Calculated properties

| Crystal | Symmetry | System | Functional | Remark | Result |
|---|---|---|---|---|---|
| PtMnTe2 | P-3m1 | (10-10) slab, t_film = 3.7 Å | PBE | - | net moment 1.23 μB/atom |
| NbW2C3 | Cm | - | PBE | - | density of states within about 0.4 eV of the Fermi level 0.379 states/eV per atom |
| ordered W0.25Mo0.75Se0.25Te1.75 | P3m1 | - | r²SCAN+rVV10 | doubtful: it includes the strain energy of another functional's geometry | energy of formation -0.28 eV/atom |
| SnGeSi4 | Cm | - | PBE | - | calculated band gap 0.00 eV |
| ZnCs2Cl4 | P21/m | - | HSE06@PBE | - | calculated band gap 6.07 eV |
| FeOCl | P2/c | - | r²SCAN+rVV10 | - | largest spin moment on one atom 3.699 μB |
| α-LiAlO2 | R-3m | - | HSE06 | - | calculated smallest direct gap 8.072 eV |
| ordered Hf0.5Ti0.5Si0.5Ge0.5 | Pmmm | - | PBEsol | - | mean distance from Hf to its 12 nearest neighbours 2.862 Å |